formula  symmetry  theory  result
IrCs4O4  I4/m  HSE  calculated minimum vertical gap between the valence and conduction bands 2.35 eV
ScBaLiS3  Cmcm  HSE  calculated minimum vertical gap between the valence and conduction bands 2.65 eV; calculated SOC-corrected band gap 2.39 eV
BH3Se  Pmc21  r2SCAN+rVV10  calculated minimum vertical gap between the valence and conduction bands 4.72 eV
copper magnesium tin selenide  I-4  HSE  calculated minimum vertical gap between the valence and conduction bands 0.97 eV; calculated SOC-corrected band gap 0.89 eV; calculated lowest direct energy gap with spin–orbit effects 0.89 eV
MgAg5SbO6  P-31c  r²SCAN  calculated minimum vertical gap between the valence and conduction bands 0.36 eV; calculated SOC-corrected band gap 0.36 eV
Cs4AsBr  C2/c  HSE  calculated minimum vertical gap between the valence and conduction bands 0.48 eV; calculated SOC-corrected band gap 0.42 eV; calculated lowest direct energy gap with spin–orbit effects 0.46 eV
WTlKF6  P-31c  HSE  calculated minimum vertical gap between the valence and conduction bands 2.02 eV
CeCd3P3  P63/mmc  HSE  calculated minimum vertical gap between the valence and conduction bands 1.16 eV
Ga2ZnBr8  C2/m  r2SCAN+rVV10  calculated minimum vertical gap between the valence and conduction bands 3.44 eV
AuYCaTe2Se  Cmcm  HSE  calculated minimum vertical gap between the valence and conduction bands 1.33 eV; calculated SOC-corrected band gap 1.15 eV; calculated lowest direct energy gap with spin–orbit effects 1.15 eV
TlS2IO8  C2/m  HSE  calculated minimum vertical gap between the valence and conduction bands 4.08 eV; calculated SOC-corrected band gap 3.93 eV; calculated lowest direct energy gap with spin–orbit effects 4.02 eV
Ag2BaSiTe2Se2  C2  r2SCAN+rVV10  calculated minimum vertical gap between the valence and conduction bands 0.35 eV; calculated SOC-corrected band gap 0.37 eV